At the DFT (PBEsol) level, the band of the bend of GeH bonded to three Si (4 modes per cell) at the reacting site before the step H* + H* → H2(g) (at two top atoms that face each other across a trough (Ge-H and Ge-H)) on hydrogen-terminated Si(110) surface (1.3 nm² surface cell) (remark: not checked against measurements) shows an infrared intensity (per cell, field normal to the surface) of 1.4 km/mol.
According to PBEsol on HSE06 geometries, the W–Zr complex (W_Hf–Zr_Hf) in baddeleyite-type hafnium oxide (charge +1, spin 1/2, about C1 symmetry, nucleus: O with 1 W at 1.91 Å and 2 Hf at 2.15 to 2.19 Å, 1.91 Å from the atom with the most spin) has an isotropic ¹⁷O hyperfine coupling a of 3.55 MHz, an axial ¹⁷O hyperfine coupling b (A∥ = a + 2b) of -5.51 MHz, a quadrupole coupling eQVzz/h of ¹⁷O of 2.49 MHz and a net spin on the atom (in its Voronoi cell) of 0.035 electrons.
At the HSE06 on r2SCAN geometries level, an O atom (bonded to 2 In and 1 Ga; 3.76 Å from the defect) at interstitial H (charge +1; as a hydroxyl; nearest metals In at 2.5 Å, In at 2.5 Å, In at 2.8 Å, In at 3.0 Å and In at 3.3 Å) in non-crystalline In–Ga–Zn oxide with [In]:[Ga]:[Zn] = 4:1:1 (remark: such values missed their lab check; a learned potential made the glass) shows a quadrupole coupling C_Q of ¹⁷O of 6.13 MHz.
According to HSE06 (relaxed in HSE06), fluorine substituting for oxygen in amorphous gallium zinc oxide with Ga:Zn = 2:1 (O site, originally CN = 3 with r(O–Ga) = 1.83, 1.84 Å and r(O–Zn) = 2.02 Å, E_C − E_F = 0, w.r.t. ½F2 and ½O2) (remark: a learned potential made the glass; not checked against measurements; one site in one model) has a formation energy (charge +1) of -0.10 eV and a formation energy (charge -1) of 1.00 eV.
At the r2SCAN+rVV10 level, the reaction Ta-N + H2 → Ta-H + H-N of one molecule with one Ta-N bond in amorphous Ta3N5 (at one 2.2 Å bond picked for a low transition state, with the attacked Ta bonded to 6 N, and the leaving N to 4 Ta at angles of 96°, 98° and 160° to the bond) (remark: not checked against measurements; a learned potential made the glass; the search is unsure in glasses with a metal) shows an energy of the molecule beside the bond before it reacts (relative to the free gas and the empty glass) of 0.47 eV.
According to r2SCAN ΔSCF on r2SCAN+rVV10 geometries, a Si atom (in SiH3; bonded to 3 H, and to 3 Cu of the surface) of reacted Si2H6 (split into SiH3 (on Cu and O) and SiH3 (on Cu)) on bare, unpassivated (111) Cu2O (adsorbed at an areal density of 0.81/nm²) (remark: its lab check passed, but had no case like this; another termination may be more stable; the surface is metastable, as it has a lower form; includes a rearrangement of the slab; other products may be lower) has a core-level Si 2p3/2 binding energy (from the vacuum level of the adsorbate-free surface, calibrated to one measured line) of 105.39 eV.
At the B2GP-PLYP-D3(BJ)//ωB97X-D3(BJ) level, the gas-phase ion-pair formation e⁻ + VEt4 → VEt3⁺ (rearranged) + C2H5⁻ + e⁻ (remark: not checked against measurements; spin-contaminated) shows a thermochemical threshold energy at 0 K of 8.62 eV.
According to G0W0@ωB97X-D3(BJ)//ωB97X-D3(BJ), gaseous Al(EtCp)Me (name: (ethylcyclopentadienyl)(methyl)aluminium) (remark: not checked against measurements) has a binding energy of occupied level 7 (counted from the highest, with levels of like energy grouped) of 12.3 eV, a binding energy of occupied level 8 (counted from the highest, with levels of like energy grouped) of 12.5 eV, a binding energy of occupied level 9 (counted from the highest, with levels of like energy grouped) of 13.0 eV, a binding energy of occupied level 10 (counted from the highest, with levels of like energy grouped) of 13.4 eV, a binding energy of occupied level 11 (counted from the highest, with levels of like energy grouped) of 13.5 eV and a binding energy of occupied level 12 (counted from the highest, with levels of like energy grouped) of 13.7 eV.
At the HISS level, the Si–Zn complex (Si_Ga–Zn_Ga) in IGZO (InGaZnO4) (#10) (cation-ordered structure, total magnetic moment 1 μB for q = +1 and 0 μB for q = 0) (remark: such values missed their lab check) shows an emission width at 0 K (electron capture at charge +1) of 0.53 eV.
According to r2SCAN ΔSCF on r2SCAN+rVV10 geometries, a Mg atom (in C5H5MgO3; bonded to C, and to 4 O of the surface) of the adsorbed product of the step O-Mg(C5H5)* + O3 → O-Mg(C5H5O3)* (earlier: MgCp2 binds at O-H and loses Cp as CpH) on α-cristobalite SiO2(101) with 4.9 single silanols per nm² (coverage 0.61 per nm²) (remark: its lab check passed, but had no case like this; its calibration, in a metal, may not carry over; the product may have lower forms) has a core-level Mg 2p3/2 binding energy (from the vacuum level of the adsorbate-free surface, calibrated to one measured line) of 55.91 eV.
At the ωB97X-D3(BJ) level, the transition state of the gas-phase reaction MoCp2 + C6H5OH → MoH(OC6H5)Cp2 (triplet path; second reactant: a molecular model of a phenolic hydroxyl; surface modeled: an oxidised carbon mask, or a resist) shows a H-O distance (breaking bond) of 1.63 Å, a H-O Mayer bond order (breaking bond) of 0.15, a Mo-H distance (forming bond) of 1.69 Å, a Mo-H Mayer bond order (forming bond) of 0.67, a Mo-O distance (forming bond) of 2.78 Å and a Mo-O Mayer bond order (forming bond) of 0.22.
According to PBEsol on r2SCAN geometries, vacancy-mediated migration of In in hafnium nitride (HfN) (#225) (replacing hafnium, with a hafnium-site vacancy as its partner) (remark: not checked against measurements; activation energies built on it missed their lab check) has a migration barrier (in all three dimensions) of 4.71 eV and a top of the highest hop in which the guest moves (above the lowest guest-vacancy pair) of 1.71 eV.